Calculated properties

bare Ir(111), surface Ir atom (bonded to 9 Ir, and to N of the adsorbate; 0.1 Å above the adsorbate-free surface's top heavy atom) beside intact adsorbed HNMe2, coverage 0.98 per nm² by r2SCAN on r2SCAN+rVV10 geometries => Bader charge of Ir (ground state) 0.11 e, Bader charge of Ir (with the core hole, counting its charge) -0.05 e